First-principles data

Compound & Space group & Functional & Electrons per atom (filled shells, Co 3d) & Band centre from the Fermi level (filled shells, Co 3d) [eV] & Electrons per atom (filled shells, Ga 4s) & Band centre from the Fermi level (filled shells, Ga 4s) [eV] & Electrons per atom (filled shells, Ga 4p) & Band centre from the Fermi level (filled shells, Ga 4p) [eV] \\
\hline
Co4Ga3Al & P4/mmm & r2SCAN meta-GGA & 8.0 & -1.82 & 1.0 & -7.81 & 2.4 & -4.62 \\